DFT results

crystal	symmetry	case	method	substitution energy [eV]
trigonal ordered Mg0.125Zn0.875S0.875Se0.125	P3m1	substitutional As on the S site (site 6 of 7), sublattice concentration 1/21	DFT (PBEsol)	2.6